Relaxed structures from a DFT study of SiC (F-43m); under a constant hydrostatic pressure of 4 GPa, in tension along [100]

They can include metastable forms, forms that only their symmetry keeps from distorting, and reference structures, such as a clean host or a free molecule. Many lattices were held, and may come from another functional.

The crystal (SiC), relaxed in r2SCAN with the lattice free, under a hydrostatic pressure of 4 GPa:
{"group": "F-43m", "cell": {"a": 4.33}, "sites": [["C", "4c", 0.25, 0.25, 0.25], ["Si", "4a", 0, 0, 0]]}

The crystal (SiC), relaxed in r2SCAN with its tensile strain held at 1% and its other strains free, under a hydrostatic pressure of 4 GPa:
{"group": "I-4m2", "cell": {"a": 3.054, "c": 4.374}, "sites": [["C", "2d", 0, 0.5, 0.75], ["Si", "2a", 0, 0, 0]]}

The crystal (SiC), relaxed in r2SCAN with its tensile strain held at 2.5% and its other strains free, under a hydrostatic pressure of 4 GPa:
{"group": "I-4m2", "cell": {"a": 3.044, "c": 4.439}, "sites": [["C", "2d", 0, 0.5, 0.75], ["Si", "2a", 0, 0, 0]]}

The crystal (SiC), relaxed in r2SCAN with its tensile strain held at 5% and its other strains free, under a hydrostatic pressure of 4 GPa:
{"group": "I-4m2", "cell": {"a": 3.028, "c": 4.547}, "sites": [["C", "2d", 0, 0.5, 0.75], ["Si", "2a", 0, 0, 0]]}

The crystal (SiC), relaxed in r2SCAN with its tensile strain held at 7.5% and its other strains free, under a hydrostatic pressure of 4 GPa:
{"group": "I-4m2", "cell": {"a": 3.015, "c": 4.655}, "sites": [["C", "2d", 0, 0.5, 0.75], ["Si", "2a", 0, 0, 0]]}

The crystal (SiC), relaxed in r2SCAN with its tensile strain held at 10% and its other strains free, under a hydrostatic pressure of 4 GPa:
{"group": "I-4m2", "cell": {"a": 3.004, "c": 4.763}, "sites": [["C", "2d", 0, 0.5, 0.75], ["Si", "2a", 0, 0, 0]]}

The crystal (SiC), relaxed in r2SCAN with its tensile strain held at 12.5% and its other strains free, under a hydrostatic pressure of 4 GPa:
{"group": "I-4m2", "cell": {"a": 2.996, "c": 4.872}, "sites": [["C", "2d", 0, 0.5, 0.75], ["Si", "2a", 0, 0, 0]]}

The crystal (SiC), relaxed in r2SCAN with its tensile strain held at 15% and its other strains free, under a hydrostatic pressure of 4 GPa:
{"group": "I-4m2", "cell": {"a": 2.99, "c": 4.98}, "sites": [["C", "2d", 0, 0.5, 0.75], ["Si", "2a", 0, 0, 0]]}

The crystal (SiC), relaxed in r2SCAN with its tensile strain held at 17.5% and its other strains free, under a hydrostatic pressure of 4 GPa:
{"group": "I-4m2", "cell": {"a": 2.986, "c": 5.088}, "sites": [["C", "2d", 0, 0.5, 0.75], ["Si", "2a", 0, 0, 0]]}

The crystal (SiC), relaxed in r2SCAN with its tensile strain held at 20% and its other strains free, under a hydrostatic pressure of 4 GPa:
{"group": "I-4m2", "cell": {"a": 2.982, "c": 5.196}, "sites": [["C", "2d", 0, 0.5, 0.75], ["Si", "2a", 0, 0, 0]]}

The crystal (SiC), relaxed in r2SCAN with its tensile strain held at 22.5% and its other strains free, under a hydrostatic pressure of 4 GPa:
{"group": "I-4m2", "cell": {"a": 2.983, "c": 5.305}, "sites": [["C", "2d", 0, 0.5, 0.75], ["Si", "2a", 0, 0, 0]]}

The crystal (SiC), relaxed in r2SCAN with its tensile strain held at 25% and its other strains free, under a hydrostatic pressure of 4 GPa:
{"group": "I-4m2", "cell": {"a": 2.985, "c": 5.413}, "sites": [["C", "2d", 0, 0.5, 0.75], ["Si", "2a", 0, 0, 0]]}

The crystal (SiC), relaxed in r2SCAN with its tensile strain held at 27.5% and its other strains free, under a hydrostatic pressure of 4 GPa:
{"group": "I-4m2", "cell": {"a": 2.99, "c": 5.521}, "sites": [["C", "2d", 0, 0.5, 0.75], ["Si", "2a", 0, 0, 0]]}

The crystal (SiC), relaxed in r2SCAN with its tensile strain held at 30% and its other strains free, under a hydrostatic pressure of 4 GPa:
{"group": "I-4m2", "cell": {"a": 2.997, "c": 5.629}, "sites": [["C", "2d", 0, 0.5, 0.75], ["Si", "2a", 0, 0, 0]]}

The crystal (SiC), relaxed in r2SCAN with its tensile strain held at 32.5% and its other strains free, under a hydrostatic pressure of 4 GPa:
{"group": "I-4m2", "cell": {"a": 3.004, "c": 5.738}, "sites": [["C", "2d", 0, 0.5, 0.75], ["Si", "2a", 0, 0, 0]]}

The crystal (SiC), relaxed in r2SCAN with its tensile strain held at 37.5% and its other strains free, under a hydrostatic pressure of 4 GPa:
{"group": "I-4m2", "cell": {"a": 2.998, "c": 5.954}, "sites": [["C", "2d", 0, 0.5, 0.75], ["Si", "2a", 0, 0, 0]]}

The crystal (SiC), relaxed in r2SCAN with its tensile strain held at 40% and its other strains free, under a hydrostatic pressure of 4 GPa:
{"group": "I-4m2", "cell": {"a": 2.984, "c": 6.062}, "sites": [["C", "2d", 0, 0.5, 0.75], ["Si", "2a", 0, 0, 0]]}

The crystal (SiC), relaxed in r2SCAN with its tensile strain held at 35% and its other strains free, under a hydrostatic pressure of 4 GPa:
{"group": "I-4m2", "cell": {"a": 3.002, "c": 5.846}, "sites": [["C", "2d", 0, 0.5, 0.75], ["Si", "2a", 0, 0, 0]]}

The crystal (SiC), relaxed in PBEsol with the lattice free, under a hydrostatic pressure of 4 GPa:
{"group": "F-43m", "cell": {"a": 4.334}, "sites": [["C", "4d", 0.25, 0.25, 0.75], ["Si", "4a", 0, 0, 0]]}

The crystal (SiC), relaxed in PBEsol with its tensile strain held at 1% and its other strains free, under a hydrostatic pressure of 4 GPa:
{"group": "I-4m2", "cell": {"a": 3.056, "c": 4.377}, "sites": [["C", "2d", 0, 0.5, 0.75], ["Si", "2a", 0, 0, 0]]}

The crystal (SiC), relaxed in PBEsol with its tensile strain held at 2.5% and its other strains free, under a hydrostatic pressure of 4 GPa:
{"group": "I-4m2", "cell": {"a": 3.045, "c": 4.442}, "sites": [["C", "2d", 0, 0.5, 0.75], ["Si", "2a", 0, 0, 0]]}

The crystal (SiC), relaxed in PBEsol with its tensile strain held at 5% and its other strains free, under a hydrostatic pressure of 4 GPa:
{"group": "I-4m2", "cell": {"a": 3.028, "c": 4.551}, "sites": [["C", "2d", 0, 0.5, 0.75], ["Si", "2a", 0, 0, 0]]}

The crystal (SiC), relaxed in PBEsol with its tensile strain held at 7.5% and its other strains free, under a hydrostatic pressure of 4 GPa:
{"group": "I-4m2", "cell": {"a": 3.013, "c": 4.659}, "sites": [["C", "2d", 0, 0.5, 0.75], ["Si", "2a", 0, 0, 0]]}

The crystal (SiC), relaxed in PBEsol with its tensile strain held at 10% and its other strains free, under a hydrostatic pressure of 4 GPa:
{"group": "I-4m2", "cell": {"a": 3.001, "c": 4.767}, "sites": [["C", "2d", 0, 0.5, 0.75], ["Si", "2a", 0, 0, 0]]}

The crystal (SiC), relaxed in PBEsol with its tensile strain held at 12.5% and its other strains free, under a hydrostatic pressure of 4 GPa:
{"group": "I-4m2", "cell": {"a": 2.991, "c": 4.876}, "sites": [["C", "2d", 0, 0.5, 0.75], ["Si", "2a", 0, 0, 0]]}

The crystal (SiC), relaxed in PBEsol with its tensile strain held at 15% and its other strains free, under a hydrostatic pressure of 4 GPa:
{"group": "I-4m2", "cell": {"a": 2.984, "c": 4.984}, "sites": [["C", "2d", 0, 0.5, 0.75], ["Si", "2a", 0, 0, 0]]}

The crystal (SiC), relaxed in PBEsol with its tensile strain held at 17.5% and its other strains free, under a hydrostatic pressure of 4 GPa:
{"group": "I-4m2", "cell": {"a": 2.979, "c": 5.092}, "sites": [["C", "2d", 0, 0.5, 0.75], ["Si", "2a", 0, 0, 0]]}

The crystal (SiC), relaxed in PBEsol with its tensile strain held at 20% and its other strains free, under a hydrostatic pressure of 4 GPa:
{"group": "I-4m2", "cell": {"a": 2.976, "c": 5.201}, "sites": [["C", "2d", 0, 0.5, 0.75], ["Si", "2a", 0, 0, 0]]}

The crystal (SiC), relaxed in PBEsol with its tensile strain held at 22.5% and its other strains free, under a hydrostatic pressure of 4 GPa:
{"group": "I-4m2", "cell": {"a": 2.972, "c": 5.309}, "sites": [["C", "2d", 0, 0.5, 0.75], ["Si", "2a", 0, 0, 0]]}

The crystal (SiC), relaxed in PBEsol with its tensile strain held at 25% and its other strains free, under a hydrostatic pressure of 4 GPa:
{"group": "I-4m2", "cell": {"a": 2.973, "c": 5.417}, "sites": [["C", "2d", 0, 0.5, 0.75], ["Si", "2a", 0, 0, 0]]}

The crystal (SiC), relaxed in PBEsol with its tensile strain held at 27.5% and its other strains free, under a hydrostatic pressure of 4 GPa:
{"group": "I-4m2", "cell": {"a": 2.975, "c": 5.526}, "sites": [["C", "2d", 0, 0.5, 0.75], ["Si", "2a", 0, 0, 0]]}

The crystal (SiC), relaxed in PBEsol with its tensile strain held at 30% and its other strains free, under a hydrostatic pressure of 4 GPa:
{"group": "I-4m2", "cell": {"a": 2.978, "c": 5.634}, "sites": [["C", "2d", 0, 0.5, 0.75], ["Si", "2a", 0, 0, 0]]}

The crystal (SiC), relaxed in PBEsol with its tensile strain held at 35% and its other strains free, under a hydrostatic pressure of 4 GPa:
{"group": "I-4m2", "cell": {"a": 2.966, "c": 5.851}, "sites": [["C", "2d", 0, 0.5, 0.75], ["Si", "2a", 0, 0, 0]]}

The crystal (SiC), relaxed in PBEsol with its tensile strain held at 37.5% and its other strains free, under a hydrostatic pressure of 4 GPa:
{"group": "I-4m2", "cell": {"a": 2.946, "c": 5.959}, "sites": [["C", "2d", 0, 0.5, 0.75], ["Si", "2a", 0, 0, 0]]}

The crystal (SiC), relaxed in PBEsol with its tensile strain held at 32.5% and its other strains free, under a hydrostatic pressure of 4 GPa:
{"group": "I-4m2", "cell": {"a": 2.974, "c": 5.742}, "sites": [["C", "2d", 0, 0.5, 0.75], ["Si", "2a", 0, 0, 0]]}

The crystal (SiC), relaxed in RPBE with the lattice free, under a hydrostatic pressure of 4 GPa:
{"group": "F-43m", "cell": {"a": 4.371}, "sites": [["C", "4c", 0.25, 0.25, 0.25], ["Si", "4a", 0, 0, 0]]}

The crystal (SiC), relaxed in RPBE with its tensile strain held at 1% and its other strains free, under a hydrostatic pressure of 4 GPa:
{"group": "I-4m2", "cell": {"a": 3.083, "c": 4.415}, "sites": [["C", "2d", 0, 0.5, 0.75], ["Si", "2a", 0, 0, 0]]}

The crystal (SiC), relaxed in RPBE with its tensile strain held at 2.5% and its other strains free, under a hydrostatic pressure of 4 GPa:
{"group": "I-4m2", "cell": {"a": 3.072, "c": 4.481}, "sites": [["C", "2d", 0, 0.5, 0.75], ["Si", "2a", 0, 0, 0]]}

The crystal (SiC), relaxed in RPBE with its tensile strain held at 5% and its other strains free, under a hydrostatic pressure of 4 GPa:
{"group": "I-4m2", "cell": {"a": 3.056, "c": 4.59}, "sites": [["C", "2d", 0, 0.5, 0.75], ["Si", "2a", 0, 0, 0]]}

The crystal (SiC), relaxed in RPBE with its tensile strain held at 7.5% and its other strains free, under a hydrostatic pressure of 4 GPa:
{"group": "I-4m2", "cell": {"a": 3.043, "c": 4.699}, "sites": [["C", "2d", 0, 0.5, 0.75], ["Si", "2a", 0, 0, 0]]}

The crystal (SiC), relaxed in RPBE with its tensile strain held at 10% and its other strains free, under a hydrostatic pressure of 4 GPa:
{"group": "I-4m2", "cell": {"a": 3.032, "c": 4.808}, "sites": [["C", "2d", 0, 0.5, 0.75], ["Si", "2a", 0, 0, 0]]}

The crystal (SiC), relaxed in RPBE with its tensile strain held at 12.5% and its other strains free, under a hydrostatic pressure of 4 GPa:
{"group": "I-4m2", "cell": {"a": 3.023, "c": 4.918}, "sites": [["C", "2d", 0, 0.5, 0.75], ["Si", "2a", 0, 0, 0]]}

The crystal (SiC), relaxed in RPBE with its tensile strain held at 15% and its other strains free, under a hydrostatic pressure of 4 GPa:
{"group": "I-4m2", "cell": {"a": 3.017, "c": 5.027}, "sites": [["C", "2d", 0, 0.5, 0.75], ["Si", "2a", 0, 0, 0]]}

The crystal (SiC), relaxed in RPBE with its tensile strain held at 17.5% and its other strains free, under a hydrostatic pressure of 4 GPa:
{"group": "I-4m2", "cell": {"a": 3.013, "c": 5.136}, "sites": [["C", "2d", 0, 0.5, 0.75], ["Si", "2a", 0, 0, 0]]}

The crystal (SiC), relaxed in RPBE with its tensile strain held at 20% and its other strains free, under a hydrostatic pressure of 4 GPa:
{"group": "I-4m2", "cell": {"a": 3.01, "c": 5.246}, "sites": [["C", "2d", 0, 0.5, 0.75], ["Si", "2a", 0, 0, 0]]}

The crystal (SiC), relaxed in RPBE with its tensile strain held at 22.5% and its other strains free, under a hydrostatic pressure of 4 GPa:
{"group": "I-4m2", "cell": {"a": 3.01, "c": 5.355}, "sites": [["C", "2d", 0, 0.5, 0.75], ["Si", "2a", 0, 0, 0]]}

The crystal (SiC), relaxed in RPBE with its tensile strain held at 25% and its other strains free, under a hydrostatic pressure of 4 GPa:
{"group": "I-4m2", "cell": {"a": 3.012, "c": 5.464}, "sites": [["C", "2d", 0, 0.5, 0.75], ["Si", "2a", 0, 0, 0]]}

The crystal (SiC), relaxed in RPBE with its tensile strain held at 27.5% and its other strains free, under a hydrostatic pressure of 4 GPa:
{"group": "I-4m2", "cell": {"a": 3.016, "c": 5.573}, "sites": [["C", "2d", 0, 0.5, 0.75], ["Si", "2a", 0, 0, 0]]}

The crystal (SiC), relaxed in RPBE with its tensile strain held at 30% and its other strains free, under a hydrostatic pressure of 4 GPa:
{"group": "I-4m2", "cell": {"a": 3.023, "c": 5.683}, "sites": [["C", "2d", 0, 0.5, 0.75], ["Si", "2a", 0, 0, 0]]}

The crystal (SiC), relaxed in RPBE with its tensile strain held at 35% and its other strains free, under a hydrostatic pressure of 4 GPa:
{"group": "I-4m2", "cell": {"a": 3.02, "c": 5.901}, "sites": [["C", "2d", 0, 0.5, 0.75], ["Si", "2a", 0, 0, 0]]}

The crystal (SiC), relaxed in RPBE with its tensile strain held at 37.5% and its other strains free, under a hydrostatic pressure of 4 GPa:
{"group": "I-4m2", "cell": {"a": 3.01, "c": 6.01}, "sites": [["C", "2d", 0, 0.5, 0.75], ["Si", "2a", 0, 0, 0]]}

The crystal (SiC), relaxed in RPBE with its tensile strain held at 32.5% and its other strains free, under a hydrostatic pressure of 4 GPa:
{"group": "I-4m2", "cell": {"a": 3.023, "c": 5.792}, "sites": [["C", "2d", 0, 0.5, 0.75], ["Si", "2a", 0, 0, 0]]}
